Calculated properties

Q: What does HSE give for a neutral In-on-Pd antisite in PdNi2InSb (P3m1) (30-atom cell)?
A: The average DOS within approximately ±0.4 eV of the Fermi level is 0.371 states/eV per atom.

Task: estimate the PBEsol+DMFT result for CrSc6Te2 (P-62m, No. 189).
Answer: largest paramagnetic-state d-shell local moment at long times 0.373 μB and largest instantaneous d-shell moment m_inst 2.194 μB

Q: What does PET-OMat-S (machine-learned potential) give for CoRu5 (R32, No. 155)?
A: The atomic volume is 13.2 Å^3/atom.

Task: estimate the HSE result for Ge3O4 (010) (Pbam, No. 55) (slab thickness = 20.9 Å).
Answer: CBM depth below vacuum 3.58 eV